Compound; Case; Method; Shortest C-Ru distance [Å]; Bader charge of the C solute [e]; Voronoi volume of the C solute [Å³]
interstitial C at the asymmetric 86° grain boundary (8 -9 1 5)/(4 -3 -1 -15) in hcp Ru; site ranked 26 of 84 from the most stable by a learned potential, 0.97 solute atoms per nm²; DFT-r2SCAN; 1.97; -0.80; 9.9